First-principles data

Calculations on antipolar orthorhombic HfO₂ (space group Pbca) with substitutional silicon at 3.12% of cation sites and charge-uncompensated vacancies at 3.12% of O sites (cell and ions relaxed to zero stress, single Hf₃₁SiO₆₂ SQS cell) with DFT (PBEsol) (remark: not checked against measurements) yield a shortest lattice parameter of the pseudocubic cell of 4.975 Å, a b_pc (a_pc ≤ b_pc ≤ c_pc) of 5.052 Å and a longest pseudocubic lattice parameter of 5.218 Å.
With r2SCAN+rVV10, we obtain for WZ Al₀.₆₇Sc₀.₃₃N(0001) between Zr-terminated ZrB₂(0001) plates with no voltage across them (thickness 8 cation layers, zigzag-chain ordering of the minority cation, ZrB₂ in the AlB₂ structure strained to the film's in-plane lattice, single domain, abrupt interfaces) (remark: not checked against measurements) a relative change in out-of-plane lattice spacing from bulk to film center at the same in-plane lattice of 1.0 % and a bulk value of the average out-of-plane cation–anion polar shift of 0.50 Å.
With r2SCAN meta-GGA, we obtain for a Ga atom (bonded to 5 O; 3.83 Å from the defect) at an O vacancy holding two H (charge +2; as one H on metal and a hydroxyl; the missing O was bonded to 1 In and 2 Ga; nearest metals Ga at 1.6 Å, In at 2.1 Å, Ga at 2.7 Å, Ga at 3.0 Å and In at 3.2 Å) in amorphous In-Ga oxide (In:Ga = 1:1) (remark: not checked against measurements; a learned potential made the glass; without the cell's charged background, about 0.2 eV higher per unit of positive charge; with the core hole its sign may differ) an initial-state Ga 1s core-level binding energy shift relative to the Ga average in the defect-free film of -0.15 eV and an initial-state Ga 1s core-level binding energy shift relative to the same atom in the defect-free structure of -0.06 eV.
Calculations on the reaction 2 Co(iPr-dad)2(g) + 9 Al(N(CH3)2)3(g) → Co2Al9(s) + 14 CH3CHCH2(g) + 35 HCN(g) + 71/2 H2(g) + 9 CH4(g) (iPr-dad: 1,4-diisopropyl-1,4-diazabutadiene) with ωB97M-V with measured sublimation enthalpies and rev-vdW-DF2's formation energy of the solid (remark: this method missed its lab check) yield a reaction enthalpy at 298 K of 59.29 eV.
With r2SCAN (VASP), we obtain for Se on Al's site at the intrinsic stacking fault on (111) in Al (space group Fm-3m) (remark: this method missed its lab check; a lower structure may be missing) a change in fault energy per 1% of sites, estimated for a dilute random solid solution of -9.6 mJ/m².
With r2SCAN+rVV10//rev-vdW-DF2, we obtain for the reaction 9/13 Al3Ta(s) + Al(CH3)3(g) → 10/13 Al4C3(s) + 9/13 TaC(s) + 9/2 H2(g) (remark: this method missed its lab check, putting depositions too far uphill) a reaction energy without zero-point or thermal corrections of 0.10 eV, a Gibbs free energy of reaction at 200 °C and 1 bar partial pressure of each gas of -2.12 eV, a Gibbs free energy of reaction at 300 °C and 1 bar partial pressure of each gas of -2.41 eV and a Gibbs free energy of reaction at 400 °C and 1 bar partial pressure of each gas of -2.71 eV.
Calculations on gaseous SiMe(OEt)2 (name: diethoxo(methyl)silicon) with ωB97M-V without VV10//ωB97X-D3(BJ) yield a net dipole moment of 1.51 D.
With optB88-vdW//r2SCAN+rVV10, we obtain for the reaction [C2H5O]* + HfCl4 → Cl* + [C2H5O]HfCl3* at a full inhibitor layer of ethanol (bound by EtOH + OH* → C2H5O* + H2O; 4.5 per nm²) on hydroxylated m-ZrO₂(-111) with 4.5 bridging OH/nm² (surface cell area 1.33 nm²) (remark: not checked against measurements; other bonds change too; the separated products may be too high) a net reaction energy with reactants and products at infinite separation of -0.19 eV.
Calculations on a C atom (in C2H6AlO3; bonded to 3 H and Al) of the adsorbed product of the step O-AlMe2* + O3 → O-AlMe(CH2-OOOH)* (earlier: AlMe3 monomer binds at O-H and loses Me as CH4) on hydroxylated α-Al2O3(0001), with 15.3 bridging OH per nm² (coverage 0.73 per nm²) with PBEsol ΔSCF on r2SCAN+rVV10 geometries (remark: not checked against measurements; the product may have lower forms) yield a C 1s BE shift from the vapor-phase AlMe3 value for C with bonds to 3 H and Al of -2.00 eV.
Calculations on splitting of chemisorbed SiI₃ into adsorbed SiI₂ and an iodine adatom on Si-terminated WSi₂(112) with the tetragonal structure with optB88-vdW//rev-vdW-DF2 (remark: the same calculation in rev-vdW-DF2 missed its lab check) yield an activation barrier relative to the adsorbed reactant of 0.38 eV.
Calculations on the second intermediate in the aqueous cleavage of the Ge-O bond of GeF3-OSiH3 (a cluster model of SiGe's oxide) by HF2⁻ (3 further explicit waters, etchant at 1 mol/L, associative path; at this point: adduct) with B3LYP-D4/C-PCM yield a Ge–O distance to the leaving group of 1.885 Å.
With r2SCAN+rVV10, we obtain for the reaction HfCl3* + F* + HCl(g) → HfCl4* + HF(g) at the added Hf atom (originally bonded to 6 F) on HfF4(100) with one added HfF4 unit (1.52 nm² cell) (remark: not checked against measurements; a state may be metastable) a reaction energy of the ligand uptake step of 0.42 eV.
Calculations on Clᵢ diffusion in cubic Cu (space group Fm-3m) (at the top of the highest barrier on the 3D diffusion pathway, 4 Cu neighboring Cl) with r2SCAN meta-GGA (remark: rough, from a coarse k-mesh) yield a trace of the relaxation volume tensor of 29.1 Å3.
With r2SCAN on r2SCAN+rVV10 geometries, we obtain for N substituting for O at the 180° domain wall on (110) in ferroelectric orthorhombic (Pca2_1) Hf₀.₅Zr₀.₅O₂ (with the tetragonal pattern reversed and the polar layers in register, cations ordered in planes that alternate along c, charge -1, defect at (0.25, 0.25, 0.25) of the non-polar parent's cell, 4-fold O site, one defect per 74 Å² of wall, wall moving with oxygen crossing the cation plane) (remark: not checked against measurements; depends on the cell's width; uncorrected for its images' field, which can attract the wall) a barrier to the wall stepping through the defect in the more favorable direction of 0.130 eV, an energy barrier for the domain wall to step through the defect in the harder direction of 0.335 eV, a maximum cumulative energy rise as the domain wall passes the defect, easier direction of 0.420 eV and an overall barrier to wall passage through the defect, higher-barrier direction of 0.441 eV.
With dielectric-dependent range-separated hybrid r2SCAN, we obtain for free-standing 2H-WS₂ monolayer with Ta at the W site (remark: a charge is only barely stable) a thermodynamically stable charge state with the Fermi level at mid-gap of -1 e, a highest stable charge state of 1 e and a minimum stable charge state of -1 e.
Calculations on an O atom (bonded to 1 In, 1 Ga and 1 Zn; 2.79 Å from the defect) at interstitial H (charge -1; as H on metal; nearest metals In at 1.8 Å, In at 2.9 Å, Zn at 3.3 Å, In at 3.4 Å and Zn at 3.5 Å) in a-InGaZnO₄ at a low density of 5.24 g/cm³ with r2SCAN meta-GGA (remark: such values missed their lab check; a learned potential made the glass; usually not the lowest form at this charge) yield a NQCC C_Q for ¹⁷O of 6.15 MHz and an EFG tensor asymmetry of 0.30.
With r2SCAN+rVV10//rev-vdW-DF2, we obtain for adsorbed cyclo[CH(SiCl₃)CHCHCHCH] on the Ni-terminated δ-Ni₂Si(100) surface (axes b < a < c) (remark: the same calculation in rev-vdW-DF2 missed its lab check) an adsorption energy ΔE_ads (exothermic negative) of -2.46 eV and a formation energy w.r.t. HCl(g) + SiH₄(g) + CH₄(g) + H₂(g) of 1.62 eV.
With scalar-relativistic r2SCAN, we obtain for an isolated pair of neutral I and Xe atoms (lowest electronic state found) an energy of the highest occupied orbital at an internuclear distance of 0.35 Å of -2.51 eV, an energy of the highest occupied orbital at an internuclear distance of 0.4 Å of -3.87 eV, an energy of the highest occupied orbital at an internuclear distance of 0.45 Å of -3.56 eV, an energy of the highest occupied orbital at an internuclear distance of 0.5 Å of -6.39 eV, an energy of the highest occupied orbital at an internuclear distance of 0.6 Å of -4.94 eV and an energy of the highest occupied orbital at an internuclear distance of 0.7 Å of -4.37 eV.
With ωB97X-D3(BJ), we obtain for the reactant complex of the gas-phase reaction HfCpCl3 + SiF(OSiH3)3 → HfCpCl2F + SiCl(OSiH3)3 (singlet; second reactant: a molecular model of a fluoride; surface modeled: silica) a Hf–Cl distance (bond broken in the reaction) of 2.41 Å, a Hf-Cl MBO (bond broken on reaction) of 0.95, a Si–F distance (bond broken in the reaction) of 1.64 Å, a Si-F MBO (bond broken on reaction) of 0.91, a separation of the hafnium and fluorine atoms between which the reaction forms a bond of 2.43 Å and a Mayer bond order for the hafnium–fluorine bond established in the course of the reaction of 0.15.
With one-shot HSE06 on r2SCAN+rVV10 orbitals and geometries, we obtain for a cubic HfO₂ (111) slab model (space group P-43m, 5 cation layers, no substrate) (H₂O uptake: 2 per 44 Å² per face) (remark: not checked against measurements) a bulk energy of the parent phase with respect to monoclinic P21/c bulk of 184.8 meV per cation.
Calculations on a three-Ga-backed N dangling-bond trap near Si₃N₄ on polar-face GaN (0.8 Å into the GaN from interface 2, the N face, (000-1), of GaN against Si3N4, total charge 0, reaction: N• + H2 → N-H + H) with HISS (remark: one path at one site in one model; the released atom ends up bonded, not free; not checked against measurements) yield an energy of the transition state with respect to the neutral dangling bond plus free H₂ of 0.45 eV and a ΔE_rxn (separated reactants → separated products) of -0.36 eV.
Calculations on gaseous CoBr(CO)3⁺ (doublet, cation of: bromotricarbonylcobalt) with B2GP-PLYP-D3(BJ)//ωB97X-D3(BJ) (remark: a ground state's spin is unsure) yield an E_elec(S = 3/2) − E_elec(S = 1/2) of 0.14 eV.
With transition-state theory on optB88-vdW//r2SCAN+rVV10, we obtain for the reaction MoCl5 → MoCl4* + Cl* at a full inhibitor layer of pyrrole (bound by pyrrole → C4H4N* + ½ H2; 4.7 per nm²) on bare W(110) (1.48 nm² cell, gas at 10 Pa) (remark: not checked against measurements; each molecule is taken to wait as the bound ion; from a constrained structure, not a true saddle; the adsorbed precursor is ionized, so this holds only at about one per cell; the product can fall back, so it assumes a further step that takes 1 s; the top may be a constrained point on the way into the layer; with estimated vibrations) a log10 of the net rate per site in s⁻¹ at 250 °C, for this reaction in the absence of competing ones of -11.5, a log10 of the net rate per site in s⁻¹ at 400 °C, for this reaction in the absence of competing ones of -9.1 and a log10 of the net rate per site in s⁻¹ at 550 °C, for this reaction in the absence of competing ones of -9.0.
With PBE0-D3(BJ)//ωB97X-D3(BJ), we obtain for the gas-phase DEA reaction SiClBr₂I + e⁻ → SiBr₂I⁻ + Cl (remark: not checked against measurements) a thermodynamic threshold (T = 0 K) of 1.27 eV.
With optB88-vdW//rev-vdW-DF2, we obtain for AlH(CH3)2 adsorbed on Al-terminated θ-CuAl2(001) precovered with 15.7 Al per nm² (supercell area of 1.46 nm²) (remark: the same calculation in rev-vdW-DF2 missed its lab check on clean surfaces) an adsorption energy ΔE_ads (exothermic negative) of -1.42 eV and a weakening of adsorption relative to the clean surface (positive if weaker) of 0.15 eV.
Calculations on a surface N atom (bonded to 6 Ti; 2.3 Å below the surface's top heavy atom; one of 12 alike) of TiN(111) with a mixed O/OH termination (O:OH = 2:1) filling all sites of the next N layer with r2SCAN ΔSCF on r2SCAN+rVV10 geometries (remark: its lab check passed, but had no case like this; an idealized termination) yield a binding energy of the N 1s photoemission line (zero at the Fermi level, calibrated using one measured line) of 397.35 eV, a ΔBE(N 1s) vs. the substrate peak of 0.13 eV, a N 1s CLS in the initial-state approximation, relative to the substrate peak of 0.08 eV and a final-state contribution to the N 1s core-level shift relative to the substrate peak of 0.05 eV.
With PBE0-D3(BJ)//ωB97X-D3(BJ), we obtain for the gas-phase DEA reaction SiFClBrI + e⁻ → SiFClBr⁻ + I (remark: not checked against measurements) a thermodynamic threshold (T = 0 K) of 0.34 eV.
Calculations on the aqueous cleavage of the Si-O bond of Si(CH2NH2)(OH)2-OSiH3 (a cluster model of a low-k film or a silane's monolayer) by water (helped by H3PO4) (microsolvated by 3 extra waters, 1 mol/L etchant, associative route) with PBE0-D3(BJ)/SMD//B3LYP-D4 (remark: this method missed its lab check) yield a Gibbs free energy barrier at 25 °C (largest rise from the reactants or any preceding minimum) of 57.3 kJ mol⁻¹ and a lg(k/s⁻¹) per bond from Eyring theory at 25 °C and c(etchant) = 1 mol/L of 2.8.
Calculations on In–As bond cleavage in In(OH)₂(H₂O)-AsH₂ (a cluster model of InAs) by OH⁻ in aqueous solution (3 further explicit waters, etchant at 1 mol/L, an alternative to the lowest path found, hydrolysis) with ωB97M-V/SMD//B3LYP-D4 (remark: this method missed its lab check; the metal has fewer neighbors than in many solids, so may react far more easily than its film; the metal may hold too few waters; ωB97M-V's barriers on metals are below measured ones) yield a Gibbs free energy barrier at 25 °C (largest rise from the reactants or any preceding minimum) of 113.7 kJ mol⁻¹.
With harmonic transition-state theory on RPBE//rev-vdW-DF2, we obtain for the reaction CH2C(O)CHCC(CC)CC* → CH2C(O)CHCC(C)CC* + C* on Ru(10-11) a log10(k_1/s⁻¹), forward step, T = 200 °C of 3.9, a log10(k_1/s⁻¹), forward step, T = 300 °C of 5.5, a log10(k_1/s⁻¹), forward step, T = 400 °C of 6.6 and a lg(k_rev/s⁻¹) at 300 °C, site-normalised, unit coverages of -1.1.
Calculations on interstitial Pt in hexagonal La2O3 (space group P-3m1) with r2SCAN with HSE06 band edges (remark: a further charge may be stable; a lower state may be missing) yield a maximum stable charge state of 4 e and a lowest thermodynamically stable charge state of 0.00 e.
With r2SCAN with HSE06 band edges, we obtain for a cobalt atom occupying a boron lattice site (CoB) in cubic BP (chemical potentials referenced to the elemental phases) (remark: not checked against measurements) a formation energy with the Fermi level at midgap of 2.80 eV and an equilibrium charge state for a mid-gap Fermi level of 0.00 e.